We ran PET-OMat-S (machine-learned potential) on LuCoF5 (C2/c, no. 15) and found that its volume is 14 A^3/atom. We ran PET-OMat-S (machine-learned potential) on Tl8Al (I4/mmm, no. 139) and found that its volume is 30 A^3/atom. When GaAlS3 (Cmc21, no. 36) (-0.75% biaxial strain in the (010) plane) is calculated with PET-OMAD-S+D3(BJ) (machine-learned potential), the volume is 18 A^3/atom. We ran rVV10 on ZrTaSe2Te2 (P-3m1, no. 164) (at 1 GPa) and found that its volume is 26 A^3/atom. We ran PBEsol on CaLaGdCu6 (P6/mmm, no. 191) and found that its volume is 19 A^3/atom. When Mg2Ni2Si3 (C2/m, no. 12) (at 2 GPa) is calculated with GAM, the volume is 13 A^3/atom. We ran optB86b-vdW on LaCoIrAsP (C222, no. 21) and found that its volume is 18 A^3/atom. When XeF3 (P21/c, no. 14) is calculated with PET-MAD-S 1.6+D3(BJ) (machine-learned potential), the volume is 18 A^3/atom.